o-HfO2 (Pca2₁, polar), in-plane lattice fixed to the polar phase's (011) plane at +1% biaxial strain, most stable orientation of this phase by DFT-LDA (remark: not checked against measurements) → smallest of the three pseudocubic lattice parameters 4.978 Å, middle pseudocubic lattice parameter 5.004 Å, longest pseudocubic lattice constant 5.234 Å
a-SiO2 slab with 4.1 surface OH per nm², reaction CF3C2H4SH → C3H4F3S* + H* (by S-H scission, opening one of the surface's Si-O bonds), lateral cell area 1.45 nm², under 10 Pa of gas by transition-state theory on rev-vdW-DF2//r2SCAN+rVV10 (remark: this method missed its lab check on sticking probabilities; a lower path may exist; one patch of a glass that a learned potential made; the slab has a lower form; with estimated vibrations) → base-10 logarithm of the unimolecular rate constant from the adsorbed state in s⁻¹ at 250 °C -1.7
gaseous IrO2(OH)2⁻, anion of: dihydroxodioxoiridium by ωB97M-V//ωB97X-D3(BJ) → spin multiplicity of the ground state 1
zinc blende GaP, interstitial H atom (H(i)), defect charge +1, concentration 1e20 cm⁻³, carrier-phonon scattering not included by PBEsol (partly with r2SCAN force constants) + T-matrix and Boltzmann transport (remark: the same calculation in r2SCAN missed its lab check on dopants that give free carriers; the defect's scattering is probably a little low; rough, as an atom is too loosely held to be harmonic) → lattice thermal conductivity (LTC) at T = 200 K 39.5 W m-1 K-1, lattice thermal conductivity (LTC) at T = 400 K 23.8 W m-1 K-1, lattice thermal conductivity (LTC) at T = 600 K 17.3 W m-1 K-1
InGaZnO4 (space group P2/m), Sn on In's site next to a vacancy of Ga, with its cations ordered, in its lowest form at each charge by HSEsol (remark: not checked against measurements) → lowest principal value of the elastic dipole tensor for q = -2, E_F = E_VBM (positive = expansive) -2.8 eV, P_2 (principal elastic dipole components ordered P_1 ≤ P_2 ≤ P_3, positive = expansive), q = -2, E_F = E_VBM 4.3 eV, largest principal value of the elastic dipole tensor in charge state -2 with the Fermi level at the VBM (positive for lattice expansion) 9.1 eV
Ru (space group P63/mmc, no. 194), unsupported nanowire of diameter 0.94 nm with its axis along [2-1-10], made, 14 atoms per unit cell, T = 300 K, transport along the wire axis by PBEsol + non-self-consistent spin-orbit coupling on rescaled r2SCAN geometries (remark: not checked against measurements; functionals differ widely on its moments; its moments gain little, and may vanish with more k-points) → Sharvin conductance 15.2 G₀, specific ballistic conductance G_b/A 1.70 ×10¹⁵ S/m², area-normalized ballistic conductance relative to bulk 1.17, bulk-normalized conductivity (CRTA, same τ as bulk) 0.658
N(ads) on the Mo (110) facet, weakest-bound of 6 N_ads per cell (10.7 nm⁻²), lowest-energy site, the rest coadsorbed by rev-vdW-DF2 → ν_min(N) (lowest of 3 modes, fixed host) 324 cm^-1, frequency ν of the second stiffest of the three localized N modes with the host held fixed 533 cm^-1, largest of the three nitrogen vibration frequencies in the rigid-lattice approximation 870 cm^-1
diamond cubic Si (space group Fd-3m), Pt on Si's site next to interstitial Na, net spin 1 μB at charge 0 and 0 μB at charge -1 by HSE06 hybrid DFT (remark: the spin is unsure; such values missed their lab check) → lattice relaxation energy in charge state 0, starting from the relaxed structure of charge state -1 0.15 eV, Huang-Rhys parameter for charge state 0, from the relaxed geometry of charge state -1 7.8, effective phonon energy at charge 0, 0/-1 configuration coordinate 19 meV, lattice relaxation energy in charge state -1, starting from the relaxed structure of charge state 0 0.13 eV, Huang-Rhys parameter for charge state -1, from the relaxed geometry of charge state 0 7.4, effective phonon energy at charge -1, 0/-1 configuration coordinate 18 meV
gas-phase reaction GaMe2(nBu) → GaHMe2 + C4H8, C4H8: 1-butene by CCSD(T)//PBE0-D3(BJ) (remark: not checked against measurements) → ΔH_298K for the reaction 106.2 kJ/mol
Rh_Mo defect 5.0 Å beneath the Si-terminated surface of tetragonal MoSi2(112) by BEEF-vdW on rescaled rev-vdW-DF2 geometries (remark: the same calculation in rev-vdW-DF2 missed its lab check on pure metals) → E_f(Rh_Mo) with respect to solid Rh and Mo 0.50 eV
SiH2Cl adsorbed on Si-terminated C54-TiSi2(111) precovered with 4.4 CH3CH(CH3)O per nm², 1.36 nm² cell by rev-vdW-DF2 (remark: this method missed its lab check on clean surfaces; the surface itself rearranges; the layer has a lower arrangement that the search missed; the search may have missed a lower arrangement of the layer) → formation energy w.r.t. SiH4(g) + HCl(g) + H2(g) -0.19 eV, change in adsorbate binding energy from the clean surface (positive = weakened, negative = strengthened) 1.15 eV
amorphous Si3N4 with 4.3 NH2 and 4.3 NH per nm², MoO2Cl2 adsorbed on a full inhibitor layer of pinacolborane (bound by HBpin + H* → BC6H12O2* + H2; 1.7 per nm²), 1.16 nm² cell by transition-state theory on HSE06-D3(BJ)//r2SCAN+rVV10 (remark: not checked against measurements; one patch of a glass that a learned potential made; the slab has a lower form; with estimated vibrations) → Arrhenius parameter E_a of molecular desorption at 400 °C 1.06 eV, decadic logarithm of the molecular desorption rate constant in s⁻¹ at 250 °C 8.1, decadic logarithm of the molecular desorption rate constant in s⁻¹ at 400 °C 10.4, decadic logarithm of the molecular desorption rate constant in s⁻¹ at 550 °C 11.8